First-principles data

crystal; space group; case; method; result
Tl4SnTe3; I4/mcm; temperature: 600, bands: hse06; Boltzmann transport at a constant relaxation time (r²SCAN's bands fitted to HSE06's, with spin-orbit coupling); S (undoped, T = 600 K) -79 uV/K
ordered Sb₂Te₁.₅Se₁.₅; R3m, rhombohedral; temperature: 600, bands: hse06; Boltzmann transport at a constant relaxation time (r²SCAN's bands fitted to HSE06's, with spin-orbit coupling); S (undoped, T = 600 K) 97 uV/K
WC-type ZrTe; -; -; Boltzmann transport at a constant relaxation time (r²SCAN's bands fitted to HSE06's, with spin-orbit coupling); "S (undoped, T = 600 K) 39 uV/K; transport effective mass of electrons for n = 10²⁰ cm⁻³ at 600 K 1.13 m_0; Seebeck coefficient at 600 K and an electron concentration of 10²⁰ cm⁻³ in the constant relaxation time approximation 23 uV/K; hole conductivity effective mass m*_c (p = 10²⁰ cm⁻³, T = 600 K) 0.25 m_0; CRTA Seebeck coefficient α at a p-type carrier density of 10²⁰ cm⁻³ and 600 K 51 uV/K; complexity factor N_v*K* at an electron doping level of 10²⁰ cm⁻³ and T = 600 K 2.6"
hR24-WB₃; -; temperature: 600, bands: hse06; Boltzmann transport at a constant relaxation time (r²SCAN's bands fitted to HSE06's, with spin-orbit coupling); S (undoped, T = 600 K) -14 uV/K
ScWB₄; P2/m, monoclinic; temperature: 600, bands: hse06; Boltzmann transport at a constant relaxation time (r²SCAN's bands fitted to HSE06's, with spin-orbit coupling); S (undoped, T = 600 K) -40 uV/K
hexagonal GeSb₂Te₄; R-3m, rhombohedral; temperature: 600, bands: hse06; Boltzmann transport at a constant relaxation time (r²SCAN's bands fitted to HSE06's, with spin-orbit coupling); S (undoped, T = 600 K) 54 uV/K
K2Pd; I4/mmm; -; Boltzmann transport at a constant relaxation time (r²SCAN's bands fitted to HSE06's, with spin-orbit coupling); "S (undoped, T = 600 K) 7 uV/K; transport effective mass of electrons for n = 10²⁰ cm⁻³ at 600 K 0.41 m_0; Seebeck coefficient at 600 K and an electron concentration of 10²⁰ cm⁻³ in the constant relaxation time approximation 6 uV/K; hole conductivity effective mass m*_c (p = 10²⁰ cm⁻³, T = 600 K) 0.68 m_0; CRTA Seebeck coefficient α at a p-type carrier density of 10²⁰ cm⁻³ and 600 K 8 uV/K; complexity factor N_v*K* at an electron doping level of 10²⁰ cm⁻³ and T = 600 K 1.1"
PtSeS; P3m1, trigonal; temperature: 600, bands: hse06; Boltzmann transport at a constant relaxation time (r²SCAN's bands fitted to HSE06's, with spin-orbit coupling); S (undoped, T = 600 K) -217 uV/K
LuBi; P-6m2, hexagonal; -; Boltzmann transport at a constant relaxation time (r²SCAN's bands fitted to HSE06's, with spin-orbit coupling); "S (undoped, T = 600 K) 23 uV/K; transport effective mass of electrons for n = 10²⁰ cm⁻³ at 600 K 0.36 m_0; Seebeck coefficient at 600 K and an electron concentration of 10²⁰ cm⁻³ in the constant relaxation time approximation 2 uV/K; hole conductivity effective mass m*_c (p = 10²⁰ cm⁻³, T = 600 K) 0.17 m_0; CRTA Seebeck coefficient α at a p-type carrier density of 10²⁰ cm⁻³ and 600 K 40 uV/K; complexity factor N_v*K* at an electron doping level of 10²⁰ cm⁻³ and T = 600 K 11.5"
Tl₄PbTe₃; I4/mcm, tetragonal; temperature: 600, bands: hse06; Boltzmann transport at a constant relaxation time (r²SCAN's bands fitted to HSE06's, with spin-orbit coupling); S (undoped, T = 600 K) -35 uV/K
cubic NiP2; Pa-3; temperature: 600, bands: hse06; Boltzmann transport at a constant relaxation time (r²SCAN's bands fitted to HSE06's, with spin-orbit coupling); S (undoped, T = 600 K) 111 uV/K
Hg₂W₃MoSe₆S₂; P-3m1, trigonal; temperature: 600, bands: hse06; Boltzmann transport at a constant relaxation time (r²SCAN's bands fitted to HSE06's, with spin-orbit coupling); S (undoped, T = 600 K) -115 uV/K